Computed values

At the r2SCAN level, Cu2AuSn2 (P3m1) (at 3 GPa) (remark: without LO-TO splitting) shows a highest-frequency Γ mode without LO–TO splitting of 199 cm⁻¹.